Simulation summary

ZrP2 (zirconium diphosphide) (C2/m, #12), (20-1) face by RPA, on RPBE's structures => CO adsorption energy (RPA) -0.65 eV
kesterite Ag2ZnSiSe4, interstitial H (H_i) by r2SCAN, against HSE06's band edges => donor level below the CBM 0.69 eV, depth of the deepest CTL from the closest band edge 0.69 eV, defect acceptor level above the valence band edge 1.29 eV, formation energy of H_i⁺ at the VBM 0.61 eV
NaGaSe2 (I4/mcm, #140) by the study of doping limits (r2SCAN+rVV10, against HSE06's band edges) => depth of the n-type pinning level below the bottom of the conduction band 1.12 eV
NaBi15O8F32 (P1, #1) by r2SCAN+rVV10 => density 8.46 g/cc, energy relative to the most stable decomposition products 54 meV atom⁻¹, cohesive energy per atom 3.97 eV/atom
KNaInAlF6 (F-43m) by r2SCAN+rVV10 => rigidity modulus 23 GPa, modulus of elasticity in tension 61 GPa
TaSeBr (R3m, #160) by vdW-DF-cx => volume 23 Å3/atom
Cs2CoO2 (I4/mmm, #139) by DFT-HSE06 => calculated VBM–CBM gap 2.9 eV
Rb2Lu2Ti3O10 (P2_1/c, #14) by DFT-r2SCAN => energy relative to the most stable decomposition products 15 meV atom⁻¹